{"formula": "Ba₃HfZr₂O₉", "sg": "No. 65", "xc": "MACE-MPA-0 (machine-learned potential)", "lowest zone-center optical phonon frequency (negative if imaginary) [1/cm]": 74.67}
{"formula": "Al₄TeSeS₂", "sg": "No. 156", "case": "under 3 GPa", "xc": "rVV10", "lowest zone-center optical phonon frequency (negative if imaginary) [1/cm]": 34.23}
{"formula": "InGa₃Te₄", "sg": "No. 156", "xc": "PBE+D3(BJ)", "lowest zone-center optical phonon frequency (negative if imaginary) [1/cm]": 18.56}
{"formula": "kotulskite (PdTe)", "xc": "GGA-PBEsol", "lowest zone-center optical phonon frequency (negative if imaginary) [1/cm]": 75.75}
{"formula": "CsSbSe₂", "sg": "No. 13", "xc": "PET-MAD-S 1.6 (machine-learned potential)", "lowest zone-center optical phonon frequency (negative if imaginary) [1/cm]": 21.81}
{"formula": "Hg₂Zn₅STe₆", "sg": "No. 160", "xc": "SevenNet-0+D3(BJ) (machine-learned potential)", "lowest zone-center optical phonon frequency (negative if imaginary) [1/cm]": 11.22}
{"formula": "GaAlN2", "sg": "P3m1", "case": "+1.5% biaxial strain in the (0001) plane", "xc": "GGA-PBEsol", "lowest zone-center optical phonon frequency (negative if imaginary) [1/cm]": 185.4}
{"formula": "LiInF₄", "sg": "No. 166", "xc": "GGA-PBE", "lowest zone-center optical phonon frequency (negative if imaginary) [1/cm]": -156.8}
{"formula": "Al₄P₃As", "sg": "No. 38", "xc": "PET-OMAD-S (machine-learned potential)", "lowest zone-center optical phonon frequency (negative if imaginary) [1/cm]": 76.38}
{"formula": "ZrTi₃O₈", "sg": "No. 65", "case": "sheared by +1.5% between the [100] and [010] axes", "xc": "SevenNet-l3i5 (machine-learned potential)", "lowest zone-center optical phonon frequency (negative if imaginary) [1/cm]": -138.4}
{"formula": "Li2MgZrO4", "sg": "I-4m2", "case": "+1.6% uniaxial strain along [001]", "xc": "GGA-PBEsol", "lowest zone-center optical phonon frequency (negative if imaginary) [1/cm]": -94.07, "average electronic part of the relative permittivity": 4.021, "n_avg (long-wavelength limit, mean over directions)": 2.005, "linear birefringence (e-ray index minus o-ray index)": 0.034}
{"formula": "LiIn", "sg": "Fd-3m", "xc": "WC", "lowest zone-center optical phonon frequency (negative if imaginary) [1/cm]": 131.2}
{"formula": "gray antimony (Sb)", "case": "under 1.5 GPa", "xc": "PBE+D3(BJ)", "lowest zone-center optical phonon frequency (negative if imaginary) [1/cm]": 89.35}
{"formula": "Mn2Te3", "sg": "R-3", "xc": "PET-OMat-S (machine-learned potential)", "lowest zone-center optical phonon frequency (negative if imaginary) [1/cm]": 56.15}
{"formula": "LiPt4Au2Cd", "sg": "Pmmm", "xc": "PET-MAD-S 1.6 (machine-learned potential)", "lowest zone-center optical phonon frequency (negative if imaginary) [1/cm]": 54.24}
{"formula": "IrCoSi₄", "sg": "No. 166", "xc": "PET-OMat-S (machine-learned potential)", "lowest zone-center optical phonon frequency (negative if imaginary) [1/cm]": 102.5}
{"formula": "HfSiO4", "sg": "F-43m", "xc": "GGA-PBE", "lowest zone-center optical phonon frequency (negative if imaginary) [1/cm]": 51.93, "average electronic part of the relative permittivity": 2.233, "measured": "HfSiO4 (phase not stated): electronic permittivity = 3.8"}
{"formula": "RhCo₆Ni₅", "sg": "No. 156", "xc": "PET-OMat-S (machine-learned potential)", "lowest zone-center optical phonon frequency (negative if imaginary) [1/cm]": 36.83}
{"formula": "ZrS2", "case": "sheet, -0.75% biaxial strain in its plane", "xc": "r²SCAN", "lowest zone-center optical phonon frequency (negative if imaginary) [1/cm]": 160.6}
{"formula": "Hg₆S₅Se", "sg": "No. 115", "xc": "Stillinger-Weber (force field)", "lowest zone-center optical phonon frequency (negative if imaginary) [1/cm]": 34.35}
{"formula": "Ga4Se3S", "sg": "P3m1", "case": "-3.6% biaxial strain in the (0001) plane", "xc": "SevenNet-l3i5+D3(BJ) (machine-learned potential)", "lowest zone-center optical phonon frequency (negative if imaginary) [1/cm]": 17.02}
{"formula": "Sc₃AlN₄", "sg": "No. 47", "case": "ε_biax = +0.75% in the (100) plane", "xc": "GGA-PBEsol", "remark": "doubtful: two programs disagree under PBEsol", "lowest zone-center optical phonon frequency (negative if imaginary) [1/cm]": 57.80}
{"formula": "ScTaC₂", "sg": "No. 166", "case": "ε_biax = -0.8% in the (0001) plane", "xc": "PET-OMAD-S (machine-learned potential)", "lowest zone-center optical phonon frequency (negative if imaginary) [1/cm]": 196.8}
{"formula": "SnGe₃", "sg": "No. 186", "case": "(0001)-plane biaxial strain: +1%, cell clamped out of plane", "xc": "GGA-PBEsol", "lowest zone-center optical phonon frequency (negative if imaginary) [1/cm]": 38.02}